First-principles data

| crystal | symmetry | system | theory | remark | result |
|---|---|---|---|---|---|
| auricupride (AuCu3) | - | - | RPBE | - | DOS within ~0.4 eV of E_F 0.291 states/eV per atom |
| NbWS4 | P-6m2 | neutral Nb vacancy, 24-atom cell | vdW-DF-C09 | - | DOS within ~0.4 eV of E_F 0.261 states/eV per atom |
| NbWS2Se2 | P3m1 | - | optB88-vdW | - | DOS within ~0.4 eV of E_F 0.389 states/eV per atom |
| Heusler TiRu2Al | - | neutral V_Ru, calculated in a cell of 32 atoms | rev-vdW-DF2 | doubtful | DOS within ~0.4 eV of E_F 0.711 states/eV per atom |
| intermetallic BaPb3 | R-3m | - | PBE+D3(BJ) | - | DOS within ~0.4 eV of E_F 0.443 states/eV per atom |
| bcc elemental chromium | - | substitutional vanadium atom, x_V = 12.5% | SCAN | doubtful | DOS within ~0.4 eV of E_F 0.564 states/eV per atom |
| intermetallic Ti2CuAl | Cmmm | Zr_Ti, x_Zr = 25% | rSCAN | - | DOS within ~0.4 eV of E_F 0.865 states/eV per atom |
| intermetallic FeCoPt2 | Cmmm | Ni_Co (next to 2 Co, 2 Fe and 8 Pt), x_Ni = 25% | LDA | - | DOS within ~0.4 eV of E_F 1.164 states/eV per atom; spin polarisation in the vicinity of the Fermi level -32.54 %; total magnetization of the cell 19.9 μ_B; largest atomic spin magnetic moment 2.804 μ_B |
| CrHf2CN2 | P3m1 | Pb_Hf (next to 3 C and 3 N), x_Pb = 25% | PBEsol | - | DOS within ~0.4 eV of E_F 0.295 states/eV per atom; spin polarisation in the vicinity of the Fermi level 23.28 %; total magnetization of the cell 4.54 μ_B; largest atomic spin magnetic moment 1.894 μ_B |
| Nb4S5Se3 | P3m1 | Cl_S (site 4 of 5), x_Cl = 20% | LDA | doubtful: the average over energy may be far from the value at the Fermi level itself, and can even change the other way | DOS within ~0.4 eV of E_F 0.546 states/eV per atom |
| intermetallic RuIr | P-6m2 | neutral Ru_Ir, calculated in a cell of 36 atoms | PBEsol | - | DOS within ~0.4 eV of E_F 0.933 states/eV per atom |
| ZrTiSi4 (zirconium titanium silicide) | F222 | - | PBE | - | DOS within ~0.4 eV of E_F 0.341 states/eV per atom |
| TaWS2Se2 | P3m1 | neutral F_i, calculated in a cell of 24 atoms | PBE | doubtful | DOS within ~0.4 eV of E_F 0.335 states/eV per atom |
| TiTaNbC3 (titanium tantalum niobium carbide) | P3m1 | - | r2SCAN | - | DOS within ~0.4 eV of E_F 0.307 states/eV per atom |
| intermetallic InGa2Bi3 | P3m1 | Sn_Ga (site 1 of 2), x_Sn = 25% | PBE | - | DOS within ~0.4 eV of E_F 0.250 states/eV per atom |
| stannite-type copper iron tin selenide | - | neutral C_i, calculated in a cell of 32 atoms | r2SCAN | - | DOS within ~0.4 eV of E_F 0.211 states/eV per atom; spin polarisation in the vicinity of the Fermi level -5.09 %; largest atomic spin magnetic moment 3.274 μ_B |